## BaPd2Ge [P63/mmc], (11-20) surface, 6.6 Å film
HSE06 results
DOS near E_F (about ±0.2 eV): 0.440 states/eV per atom

## MgLaPd2Ge2 [P-3m1], (10-10) surface, 11.2 Å film
HSE06 results
DOS near E_F (about ±0.2 eV): 0.471 states/eV per atom

## Au₂SiTe₄ (101) surface [I4̄2m], 10.4 Å slab
PBEsol results
DOS near E_F (about ±0.2 eV): 0.628 states/eV per atom

## MnFe₂PdNi₂, film with its surfaces parallel to the (110) planes, approximately 7 Å thick, indexed in the ordered unit cell, with Pt on the outermost Mn sites
LDA results
DOS near E_F (about ±0.2 eV): 1.086 states/eV per atom
spin polarization near the Fermi level: -54.91 %
maximum atom-resolved spin moment: 3.000 μ_B

## LaIrZn (112̄0) surface [P6̄m2], 4.3 Å slab
LDA results
remark: doubtful
DOS near E_F (about ±0.2 eV): 0.404 states/eV per atom

## Pt₅Ni₄Cu [P4/mmm]
LDA results
DOS near E_F (about ±0.2 eV): 1.645 states/eV per atom
spin polarization near the Fermi level: -27.72 %
maximum atom-resolved spin moment: 0.562 μ_B

## NiCuTe, film with its surfaces parallel to the (001) planes, approximately 12 Å thick, indexed in the ordered unit cell, with Fe on the outermost Cu sites
PBEsol results
DOS near E_F (about ±0.2 eV): 0.680 states/eV per atom
spin polarization near the Fermi level: -24.94 %
maximum atom-resolved spin moment: 2.875 μ_B

## Y₅Ir₄Ni (110) surface [P4/mmm], 9.4 Å slab
BLYP results
DOS near E_F (about ±0.2 eV): 0.543 states/eV per atom

## V₆Au, film with its surfaces parallel to the (101̄0) planes, around 10 Å thick, {541} surface in the parent cubic setting, substitutional Mn on the outermost V sites
BEEF-vdW results
DOS near E_F (about ±0.2 eV): 1.158 states/eV per atom

## ZrV₃C₄ (112̄0) surface [R3̄m], 4.5 Å slab
HSE12s results
DOS near E_F (about ±0.2 eV): 0.353 states/eV per atom

## TaV₅C₆ (010) surface [C2/m], 13.3 Å slab
r²SCAN+D3(BJ) results
DOS near E_F (about ±0.2 eV): 0.510 states/eV per atom

## Co₅PdNi₆ (010) surface [Cmmm], 15.7 Å slab
PBEsol results
DOS near E_F (about ±0.2 eV): 1.211 states/eV per atom
maximum atom-resolved spin moment: 2.034 μ_B